compound, system, method, remark, result
amorphous SiO₂ with an areal OH density of 4.1 groups/nm², "reaction O-H* + SiHCl3 → O-SiHCl2* + HCl (first ligand exchange), surface cell area 1.45 nm²", r²SCAN+rVV10, one patch of a glass that a learned potential made, net Bader charge of the reacting Si atom at the saddle point 2.97 e; net Bader charge of the reacting Cl atom at the saddle point -0.76 e
"NH₂/OH/NH-terminated amorphous Si₂N₂O (1.7, 3.4 and 3.4 groups/nm², respectively)", "reaction MoF6 → MoF5* + F* (opening one of the surface's Si-N bonds), 1.18 nm² surface unit cell", r²SCAN+rVV10, one patch of a glass that a learned potential made; the slab has a lower form, net Bader charge of the reacting Si atom at the TS 3.31 e; net Bader charge of the reacting N atom at the TS -1.70 e; net Bader charge of the reacting Mo atom at the TS 3.07 e; net Bader charge of the reacting F atom at the TS -0.81 e